Formula; Space group; Case; Method; Remark; Result
Al-for-Si substitution at the (101) twin interface in MnP-type NiSi; -; substitutional at a Si site 0.3 Å from the GB plane, one solute per 1.01 nm²; DFT-r2SCAN; not checked against measurements; segregation energy relative to a substitutional site in bulk NiSi (negative = favorable segregation) 0.23 eV
SiO₂ on Si₀.₅Ge₀.₅(001) coherently strained to Si; -; Si dangling bond (backed by two Si and one Ge, a centre of the Pb family) near the interface, 0.9 Å from interface 1 on the Si₀.₅Ge₀.₅ side; DFT-HSE06; "one site in one model; one charge is only metastable; this method failed its lab check on Si and SiC"; "ET,vert(+1→0) − EV(Si₀.₅Ge₀.₅) -0.11 eV; reorganisation energy released in charge state 0 after vertical charge transition from +1 0.26 eV; offset ΔQ of the potential energy minima in the configuration coordinate diagram, +1/0 2.4 amu^½ Å"
dried amorphous SiO2, with strained, exposed Si and 1.4 free OH per nm²; -; reaction Si2H6 → SiH2(SiH3)* + H* (opening one of the surface's Si-O bonds), 1.45 nm² cell; ωB97M-V//r2SCAN+rVV10; "r2SCAN+rVV10 missed its lab check on barriers; one patch of a glass that a learned potential made; the slab has a lower form"; ΔE‡ relative to the separated reactants -0.16 eV
cyclo[CH(SiH)CHCHCHCH]* → C5H5* + SiH* on the Si-terminated (011) surface of MnP-type RhSi (b < a < c); -; -; harmonic transition-state theory on r2SCAN+rVV10//rev-vdW-DF2; the same calculation in rev-vdW-DF2 missed its lab check on barriers; "log10 k_fwd (s⁻¹) at 200 °C 6.1; log10 k_fwd (s⁻¹) at 300 °C 7.3; log10 k_fwd (s⁻¹) at 400 °C 8.2; log10 of the reverse rate coefficient in s⁻¹ per surface site at 300 °C, for unit coverages of the reacting species 10.6"
amorphous 1:2:1 indium-gallium-zinc oxide; -; random O atom, free of defects; r2SCAN with a full core hole; "such values missed their lab check; a learned potential made the glass"; "onset energy E_onset of the O K absorption edge at 0.25 Mb (average of the 4 sites with a first coordination shell of 2 In, 1 Ga and 1 Zn, 1 eV broadening, calibrated against the measured ZnO peak) 532.24 eV; mean O K-edge onset energy of the 5 sites coordinated by 1 In and 2 Ga (at a cross section of 0.25 Mb, 1 eV broadening, aligned to the experimental ZnO peak) 532.52 eV; onset energy E_onset of the O K absorption edge at 0.25 Mb (average of the 3 sites with a first coordination shell of 1 In, 2 Ga and 1 Zn, 1 eV broadening, calibrated against the measured ZnO peak) 532.84 eV; onset energy E_onset of the O K absorption edge at 0.25 Mb (average of the 3 sites with a first coordination shell of 1 In, 1 Ga and 1 Zn, 1 eV broadening, calibrated against the measured ZnO peak) 531.90 eV; O K-edge XAS centroid (528–548 eV, 1 eV broadening, calibrated to the measured ZnO peak, averaged over 32 sites) 538.60 eV; centre of gravity of the oxygen K-edge X-ray absorption from 528 to 548 eV, with 1 eV broadening and the energy scale set by the measured ZnO peak, smallest of 32 site values 538.06 eV"
one Mo adatom on freestanding perfect h-BN monolayer with the in-plane lattice expanded by 4% biaxially; -; adsorbed state, 72-atom supercell of the sheet; HSE06+rVV10 on r2SCAN+rVV10 geometries; -; "ε_HOMO relative to E_vac on the atom's side -4.41 eV; lowest unoccupied eigenvalue aligned to the electrostatic vacuum potential on the atom's side -1.80 eV"
monoclinic HfO2; P21/c; N on O's site, on the O site with 3 Hf neighbours at a mean 2.08 Å, net spin 0 μB at charge +3 and 1 μB at charge +2, in a metastable form at charge +3; DFT-HSE06; "one charge is never the lowest (negative U); a lower electronic state was found; the host also self-traps holes; such energies were too low in their lab check"; vertical photoionization energy for hole emission from charge state +3 1.94 eV
gas-phase reaction MoOCl4 + SiF(OSiH3)3 → MoOCl3F + SiCl(OSiH3)3; -; "second reactant: a molecular model of a fluoride; surface modeled: silica"; ωB97X-D3(BJ); -; "ΔrS(298 K, 1 bar) 29.3 J/(mol K); zero-point energy difference (products minus reactants) -1.4 kJ mol⁻¹"
2×1-reconstructed Si(100) slab with both atoms of every dimer singly H-terminated; -; "O atom (in CH3O2; bonded to C, and to Si of the surface) of reacted HCOOH (turned into CH3O2 (with H from the slab, on Si)), adsorption density 0.85 nm⁻²"; HSE06 ΔSCF on r2SCAN+rVV10 geometries; "not checked against measurements; other products may be lower"; O 1s binding energy shift relative to O bonded to C in gas-phase HCOOH -2.44 eV
pristine Cu(111); -; "reaction [C4H9S]* + Zr(NMe2)4 → NMe2* + [C4H9S]Zr(NMe2)3* (Zr(NMe2)4 = tetrakis(dimethylamido)zirconium) at a full inhibitor layer of butanethiol (bound by BuSH → C4H9S* + ½ H2; 6.1 per nm²), supercell area of 1.48 nm²"; optB88-vdW//r2SCAN+rVV10; "not checked against measurements; a higher saddle may lie on the way; a surface atom is drawn up, over an unknown barrier; an inhibitor lifts off the surface, over an unknown barrier; from a constrained structure, not a true saddle"; "ΔE‡ relative to the separated reactants 1.74 eV; barrier height measured from the adsorbed state 2.42 eV"
the gas-phase dissociation CFCl2Br → CCl2Br + F; -; -; ωB97M-V//ωB97X-D3(BJ); not checked against measurements; dissociation energy at 0 K 4.52 eV
Mo(110) with 8.0 O per nm² on its terrace; -; etch step *MoO + *O → MoO2(g) (the Mo is an adatom, and takes O from the terrace), 1.12 nm² cell; r2SCAN+rVV10; "not checked against measurements; the initial surface has a lower form"; "ΔE_rxn before desorption of the products 0.17 eV; ΔEr to the lowest-energy adsorbed product found -0.36 eV"
Ru(0001) (clean) vs. a-TiO₂ (4.1 OH nm⁻²); -; initial uptake of bis(cyclopentadienyl)ruthenium with no inhibitor, 10 Pa precursor partial pressure; transition-state theory on optB88-vdW//r2SCAN+rVV10 (no better than guessing on published processes); "r2SCAN+rVV10 missed its lab check on sticking probabilities; first steps on ideal surfaces, not a film's selectivity; one patch of a glass that a learned potential made; this approach missed its lab check on selectivity; uptake on Ru(0001) may be too high"; "log10 of the Ru(0001)/TiO₂ uptake rate ratio at 250 °C 8.3; log10 of the Ru(0001)/TiO₂ uptake rate ratio at 350 °C 7.7"
ZrO₂ in the polar orthorhombic Pca2_1 phase; -; (001) film, εxx = εyy = -1%; DFT-PBEsol; not checked against measurements; "average clamped static dielectric constant 25.4; through-thickness static dielectric constant at fixed strain 26.8; direction-averaged optical permittivity 5.53; low-frequency dielectric constant along [100], the long axis, at constant strain 21.9; strain-clamped static dielectric constant εbb 27.4; clamped static relative permittivity along the polar axis c 26.8"
reaction RhCl(CO)₂* + Zn* → Rh(CO)₂* + ZnCl* on the Rh(111) surface; -; -; rev-vdW-DF2; "close to its periodic image, so may depend on the cell's size; a lower path, on which other bonds change too, may exist"; "TS Rh···Cl distance (bond cleavage) 3.09 Å; transition-state Cl–Zn distance for the bond being formed 2.47 Å; magnitude of the TS imaginary frequency with the slab atoms held fixed 42 cm^-1; net Bader charge of the adsorbate at the transition state -0.04 e; ZPE(TS) − ZPE(reactant state) -0.01 eV"
aqueous Hf–O cleavage intermediate of Hf(OH)₃-OHf(OH)₃ (cluster model for HfO₂) with F⁻ as the attacking species; -; "3 further explicit waters, etchant at 1 mol/L, a path on which the metal first binds the new group; at this point: with the bond whole and a new group other than water on the metal"; ωB97M-V/SMD//B3LYP-D4; -; "Hf–O(leaving group) Wiberg bond index 0.46; IAO net charge q(Hf) of the central atom 1.73 e; IAO charge q(O) of the leaving atom -0.82 e; Hf–F Wiberg index for the newly created bond 0.55"